crystal & symmetry & functional & remark & highest optical phonon frequency at Γ [cm⁻¹] \\
\hline
C$_{2}$InSZr$_{4}$ & P-6m2, No. 187 & SevenNet-0 (machine-learned potential) & without LO-TO splitting & 433 \\
Bi$_{6}$LaY$_{5}$ & C2/m, No. 12 & PET-OMAD-S (machine-learned potential) & without LO-TO splitting & 157 \\
SrZrPt2 & P4/mmm & DFT (PBEsol) & without LO-TO splitting & 195 \\
MoNbW$_{3}$ & Fmm2, No. 42 & DFT (PBEsol) & without LO-TO splitting & 246 \\